First-principles data

Ag1 Hf1 Ti1 [P4/nmm] by r²SCAN => lowest optical phonon frequency at Γ (imaginary shown as negative) 73.00 cm-1
Cs2 Hg1 Se4 Si1 [I-42m] by GGA-PBEsol => compression modulus 22 GPa
Al1 As1 B1 N1 [Amm2] by rev-vdW-DF2 => formation energy from the elements -0.54 eV/atom
Ag1 Au3 [Pmm2] by HSE06 => DOS within ~0.2 eV of E_F 0.266 states/eV per atom, mean Fermi speed 13.27 10⁵ m/s
Ti5Mo [Cmmm] by PET-MAD-S 1.6 (machine-learned potential) => volume 17.0 A^3/atom
ZnIn2SnN4 [I-4], on the lattice of ZnGa2SnN4 by HISS => theoretical min. direct gap 2.204 eV
Ge1 La2 Ni3 [P-6m2], +1% biaxial (0001) strain at constant perpendicular cell length by GGA-PBEsol => DOS within ~0.2 eV of E_F 0.689 states/eV per atom, E_strained − E_unstrained 3.002 meV/atom, mean in-plane normal stress in the tension-positive convention 2.391 GPa
P1 S1 Sc2 [C2/m] by TPSS => DOS within ~0.4 eV of E_F 0.379 states/eV per atom
Cs1 Sb1 Zn1 [F-43m] by PET-OMat-S (machine-learned potential) (remark: without LO-TO splitting) => highest Γ-point phonon frequency 99 cm-1
Ga1 In4 P3 Sb2 [Imm2] by r²SCAN (remark: doubtful: the gap is so narrow that the bands may be crossed or inverted) => theoretical min. direct gap 0.144 eV
InGa2P2As [Imm2] by PET-OMAD-S (machine-learned potential) => lowest optical phonon frequency at Γ (imaginary shown as negative) 61.66 cm-1, mean κ_lat (T = 300 K) 21.73 W m⁻¹ K⁻¹, isotropic average of the lattice thermal conductivity tensor at 300 K in the absence of isotopic disorder 21.98 W m⁻¹ K⁻¹
Fe2 Mg1 O3 [C2/m], at a pressure of 4.5 GPa by GGA-PBEsol (remark: not the ground state) => DOS within ~0.4 eV of E_F 0.569 states/eV per atom, highest Γ-point phonon frequency of the simulation cell 506.9 cm-1, maximum spin magnetic moment on a single atom 3.289 μB
C1 N2 Nb2 Ti1 [I4/mmm] by GGA-PBEsol (remark: without LO-TO splitting) => highest Γ-point phonon frequency 721 cm-1
As1 N1 O1 Th2 [P3m1], +1% biaxial strain parallel to (0001) by LDA (VWN) => theoretical min. direct gap 1.030 eV
Ca1 O3 Pd1 [Cmcm] by GGA-PBEsol => G_VRH 77.50 GPa, Hill-averaged Young's modulus 199.9 GPa, Poisson's ratio (Voigt–Reuss–Hill average) 0.290, v_L (polycrystal) 6.702 km/s, shear sound speed (polycrystalline) 3.647 km/s
Ba1 O6 W2 [C2/m] by PET-MAD-S 1.6 (machine-learned potential) => compression modulus 105 GPa